{"formula": "N1 Ta2", "sg": "P-31m", "case": "Os_i diffusion", "xc": "r2SCAN meta-GGA", "net Bader charge of the Os atom in the transition state [e]": -1.39, "m_Os at the TS [μB]": 0, "transition-state relaxation volume [Å3]": 19.1, "shortest Os-Ta interatomic distance at the saddle point [angstrom]": 2.24, "shortest Os-N interatomic distance at the saddle point [angstrom]": 2.79}